Calculated properties

* monoclinic Ba3Ni2Zn4 (#12): r²SCAN electrons per atom (filled shells, Ba 5p) 6.0, band centre from the Fermi level (filled shells, Ba 5p) -13.98 eV, electrons per atom (filled shells, Ni 3d) 9.1, band centre from the Fermi level (filled shells, Ni 3d) -1.36 eV, electrons per atom (filled shells, Zn 3d) 10, band centre from the Fermi level (filled shells, Zn 3d) -7.32 eV